Calculations on the band of the bend of CH bonded to two C (the 5th highest in wavenumber of 8 such; one mode per cell) at the reacting site after the step O-H* + SiPh(OMe)3 → O-SiPh(OMe)2* + MeOH on α-cristobalite SiO₂(101) slab bearing 4.9 single silanols (≡Si-OH) per square nanometer of surface (1.6 nm² cell) with GGA-PBEsol (remark: not checked against measurements; another conformer than in r2SCAN+rVV10; the product may have lower forms) yield an infrared intensity (per cell, field normal to the surface) of 0.2 km/mol.